Computed values

compound & symmetry & system & functional & remark & top optical phonon [cm-1] & measured \\
\hline
WPt5 & P4/mmm & - & DFT-PBEsol & without LO-TO splitting & 192 & - \\
CsCl-type CuZr & - & under uniaxial strain of +4.5% in the [111] direction & DFT-PBEsol & without LO-TO splitting & 170 & - \\
OsO2F4 & P61 & biaxial ε∥ = +1%, (0001) plane & rVV10 & without LO-TO splitting & 958 & - \\
GdCoGe3 & Cmmm & - & DFT-r2SCAN & without LO-TO splitting & 292 & - \\
Hf2VB6 & P6/mmm & - & PET-MAD-S 1.6 (machine-learned potential) & without LO-TO splitting & 848 & - \\
PbSi7C3Ge5 & R3m & - & PET-MAD-S 1.6 (machine-learned potential) & without LO-TO splitting & 783 & - \\
gray As & R-3m & under uniaxial strain of -2% in the [1-100] direction & r2SCAN+D3(BJ) & without LO-TO splitting & 266 & unstrained As (R-3m): highest zone-centre phonon = 257 cm⁻¹ (A1g mode, crystalline arsenic, Raman) \\
Sc4AuNi2Zn & R-3m & - & DFT-PBEsol & without LO-TO splitting & 248 & - \\